First-principles data

SCAN run on Al6As5P (space group P31m), (10-10) surface, 12.0 Å film finished: VBM depth below vacuum = 5.71 eV
LDA run on WS2, sheet finished: VBM depth below vacuum = 5.93 eV
LDA run on ZrSSe (space group P3m1, #156), two-dimensional crystal, 2 layers thick (remark: doubtful) finished: VBM depth below vacuum = 5.81 eV
LDA run on ZrHf2S6 (space group C2/m, #12), two-dimensional crystal, 2 layers thick finished: VBM depth below vacuum = 6.50 eV
PBE+D3 run on ordered Mg0.8Cd0.2O (010) (space group Immm, #71), film thickness 6.6 Å finished: VBM depth below vacuum = 4.86 eV
HSE06@PBE run on Bi2Pb2Te5 (010) (space group Cm, #8), film thickness 12.7 Å finished: VBM depth below vacuum = 5.12 eV
r2SCAN run on Tl2O (thallium(I) oxide), neutral V(O) in a sheet, cell size N_atoms = 36 finished: VBM depth below vacuum = 3.81 eV
PBE run on Mg2SrN2 (11-20) (space group P-3m1, #164), film thickness 5.5 Å finished: VBM depth below vacuum = 3.28 eV
PBE+D3(BJ) run on In3GaSe3S (space group Pm), sheet, 2 layers (remark: doubtful) finished: VBM depth below vacuum = 5.48 eV
PBE run on Zr3SeS5, two-dimensional crystal finished: VBM depth below vacuum = 6.37 eV
PBE run on AlCr3O4Cl4, two-dimensional crystal (remark: doubtful) finished: VBM depth below vacuum = 5.83 eV
PBEsol run on AlGaNAs (11-20) (space group P3m1, #156), film thickness 7.1 Å finished: VBM depth below vacuum = 4.93 eV